Calculated properties

We ran GGA-PBEsol on InO₃Y (Pnma, #62) (biaxial ε∥ = -1.6%, (010) plane) and found that its energy relative to the unstrained cell is 4.959 meV/atom and its mean in-plane stress, positive in tension is -3.877 GPa.